Computed values

compound & symmetry & system & theory & remark & net spin moment of the cell [μB] & largest spin moment on one atom [μB] \\
\hline
InO & No. 139 & Pb-on-In substitution, 10% Pb & r²SCAN+rVV10 & doubtful: the moment doesn't fit the electron count, so bands are partly filled on this k-mesh & 0.704 & 0.087 \\